{"formula": "InAl2As3", "sg": "No. 44", "xc": "DFT (LDA)", "average electron effective mass [mₑ]": 0.07}
{"formula": "Sn5GeSi4", "sg": "Imm2", "xc": "AM05", "remark": "doubtful: the gap is so narrow that the bands may be inverted", "average electron effective mass [mₑ]": 0.13}
{"formula": "SrGe2Br5Cl", "sg": "Cm", "xc": "r2SCAN+rVV10", "average electron effective mass [mₑ]": 0.67}
{"formula": "LuSbI6", "sg": "No. 5", "xc": "optB88-vdW", "average electron effective mass [mₑ]": 1.03}
{"formula": "Sr2BiNbO6", "sg": "R-3", "xc": "DFT (LDA)", "average electron effective mass [mₑ]": 0.49}
{"formula": "InGa2B2P5", "sg": "R3m", "xc": "DFT (r2SCAN)", "remark": "doubtful", "average electron effective mass [mₑ]": 0.32}
{"formula": "BeHgCd2S4", "sg": "No. 160", "xc": "r2SCAN-L", "average electron effective mass [mₑ]": 0.15}
{"formula": "ordered KBr0.2I0.8", "sg": "No. 139", "xc": "DFT (LDA)", "average electron effective mass [mₑ]": 0.33}
{"formula": "MgIn2ZnF6", "sg": "No. 225", "xc": "AM05+U", "average electron effective mass [mₑ]": 0.41}
{"formula": "ordered Ba0.25Sr0.75Te", "sg": "No. 123", "xc": "DFT (PBEsol)", "remark": "doubtful", "average electron effective mass [mₑ]": 0.35}
{"formula": "KLiTe", "sg": "No. 187", "xc": "BLYP", "average electron effective mass [mₑ]": 0.28}
{"formula": "Tl2ZrCl4Br2", "sg": "No. 12", "xc": "DFT (PBEsol)", "average electron effective mass [mₑ]": 1.74}
{"formula": "Mg4GeS5", "sg": "No. 79", "xc": "hybrid DFT (HSE06)", "average electron effective mass [mₑ]": 0.17}
{"formula": "GeSn3Te3Se", "sg": "No. 38", "xc": "HISS", "average electron effective mass [mₑ]": 0.13}
{"formula": "ordered In0.5Al0.5N", "sg": "No. 156", "case": "under uniaxial strain of +1% in the [0001] direction", "xc": "vdW-DF-cx", "average electron effective mass [mₑ]": 0.15}
{"formula": "Cu2GaBTe4", "sg": "I-4", "xc": "DFT (r2SCAN)", "remark": "doubtful", "average electron effective mass [mₑ]": 0.40}
{"formula": "SrAg2SeTe", "sg": "P3m1", "xc": "DFT (r2SCAN)", "average electron effective mass [mₑ]": 0.14}
{"formula": "Mg2Cd3S2Te3", "sg": "No. 44", "xc": "HLE17", "average electron effective mass [mₑ]": 0.21}
{"formula": "Ca2SnSe3", "sg": "P-3m1", "xc": "OFR2", "average electron effective mass [mₑ]": 0.26}
{"formula": "NbIO4F2", "sg": "P1", "xc": "SCAN+rVV10", "average electron effective mass [mₑ]": 1.04}
{"formula": "K3AgBr3I", "sg": "No. 8", "xc": "optB88-vdW", "average electron effective mass [mₑ]": 0.39}
{"formula": "Fr2NbSeI3Cl2", "sg": "No. 8", "xc": "DFT (PBEsol)", "average electron effective mass [mₑ]": 1.00}
{"formula": "LiNaGa2S4", "sg": "No. 82", "xc": "WC", "average electron effective mass [mₑ]": 0.32}
{"formula": "ScAgSe2", "sg": "No. 10", "xc": "vdW-DF2", "average electron effective mass [mₑ]": 0.80}